| compound | case | functional | remark | result |
|---|---|---|---|---|
| La-substituted wurtzite GaN (8.33% cation-site substitution) | (0001) film at -1% biaxial strain, one quasi-random Ga44La4N48 cell | LDA | not checked against measurements | static dielectric tensor component ε_11 = ε_22 at constant strain (3 ∥ c) 11.15; ε_zz (static, z ∥ c) at constant strain 12.58 |
| wurtzite GaN alloyed with Sr and Hf at 4.17% and 4.17% of the cation sites, respectively | stress-free, one quasi-random Ga44Sr2Hf2N48 cell | LDA | not checked against measurements | static dielectric tensor component ε_11 = ε_22 at constant strain (3 ∥ c) 10.28; ε_zz (static, z ∥ c) at constant strain 11.74 |
| wurtzite AlN alloyed with Zn and Hf at 16.7% and 16.7% of the cation sites, respectively | (0001) film at +1% biaxial strain, one quasi-random Al32Zn8Hf8N48 cell | r²SCAN | not checked against measurements | static dielectric tensor component ε_11 = ε_22 at constant strain (3 ∥ c) 9.68; ε_zz (static, z ∥ c) at constant strain 13.50 |
| Zn-substituted wurtzite BeO (8.33% cation-site substitution) | stress-free, one quasi-random Be44Zn4O48 cell | r²SCAN | not checked against measurements | static dielectric tensor component ε_11 = ε_22 at constant strain (3 ∥ c) 7.12; ε_zz (static, z ∥ c) at constant strain 7.95; electronic dielectric constant in the basal plane 3.04; extraordinary component of the high-frequency dielectric tensor, E ∥ c 3.09 |
| Lu-substituted wurtzite AlN (25% cation-site substitution) | stress-free, one quasi-random Al36Lu12N48 cell | GGA-PBEsol | - | static dielectric tensor component ε_11 = ε_22 at constant strain (3 ∥ c) 9.51; ε_zz (static, z ∥ c) at constant strain 12.17 |
| wurtzite GaN alloyed with Zn and Si at 8.33% and 8.33% of the cation sites, respectively | (0001) film at 0% biaxial strain, one quasi-random Ga40Zn4Si4N48 cell | r2SCAN+rVV10 | not checked against measurements | static dielectric tensor component ε_11 = ε_22 at constant strain (3 ∥ c) 9.79; ε_zz (static, z ∥ c) at constant strain 10.88 |
| wurtzite AlN alloyed with Zn and Ge at 4.17% and 4.17% of the cation sites, respectively | stress-free, one quasi-random Al44Zn2Ge2N48 cell | LDA | - | static dielectric tensor component ε_11 = ε_22 at constant strain (3 ∥ c) 8.25; ε_zz (static, z ∥ c) at constant strain 9.70 |
| wurtzite AlN co-doped with Ca on 2.08% of cation sites and O on 2.08% of anion sites | stress-free, one quasi-random Al47CaN47O cell | r²SCAN | - | static dielectric tensor component ε_11 = ε_22 at constant strain (3 ∥ c) 7.83; ε_zz (static, z ∥ c) at constant strain 9.35 |
| Gd-substituted wurtzite Al0.83Sc0.17N (8.33% cation-site substitution) | stress-free, one quasi-random Al36Sc8Gd4N48 cell | r²SCAN | - | static dielectric tensor component ε_11 = ε_22 at constant strain (3 ∥ c) 9.43; ε_zz (static, z ∥ c) at constant strain 12.22 |
| wurtzite AlN alloyed with B and La at 12.5% and 12.5% of the cation sites, respectively | stress-free, one quasi-random Al36B6La6N48 cell | HSE | - | static dielectric tensor component ε_11 = ε_22 at constant strain (3 ∥ c) 12.24; ε_zz (static, z ∥ c) at constant strain 13.49 |
| wurtzite AlN alloyed with Zn and Hf at 8.33% and 8.33% of the cation sites, respectively | (0001) film at +3% biaxial strain, one quasi-random Al40Zn4Hf4N48 cell | r²SCAN | not checked against measurements | static dielectric tensor component ε_11 = ε_22 at constant strain (3 ∥ c) 9.20; ε_zz (static, z ∥ c) at constant strain 12.35 |
| wurtzite AlN with Si on 12.5% of the cation sites and compensating vacancies on 4.17% of the cation sites | stress-free, one quasi-random Al40Si6N48 cell | r2SCAN+rVV10 | - | static dielectric tensor component ε_11 = ε_22 at constant strain (3 ∥ c) 7.95; ε_zz (static, z ∥ c) at constant strain 9.47 |
| wurtzite-phase GaN in which arsenic occupies 2.08% of the anion positions | stress-free, Ga48N47As cell | r²SCAN | not checked against measurements | static dielectric tensor component ε_11 = ε_22 at constant strain (3 ∥ c) 9.84; ε_zz (static, z ∥ c) at constant strain 10.92 |
| In-substituted wurtzite AlN (8.33% cation-site substitution) | (0001) film at +2% biaxial strain, one quasi-random Al44In4N48 cell | r2SCAN+rVV10 | not checked against measurements | static dielectric tensor component ε_11 = ε_22 at constant strain (3 ∥ c) 8.46; ε_zz (static, z ∥ c) at constant strain 9.88 |
| wurtzite ZnO with Na on 4.17% of the cation sites and B on 4.17% of the cation sites | stress-free, one quasi-random Zn44Na2B2O48 cell | r²SCAN | not checked against measurements | static dielectric tensor component ε_11 = ε_22 at constant strain (3 ∥ c) 9.15; ε_zz (static, z ∥ c) at constant strain 9.63 |
| wurtzite AlN with Sc on 12.5% of the cation sites | stress-free, one quasi-random Al42Sc6N48 cell | GGA-PBEsol | - | static dielectric tensor component ε_11 = ε_22 at constant strain (3 ∥ c) 8.92; ε_zz (static, z ∥ c) at constant strain 11.10 |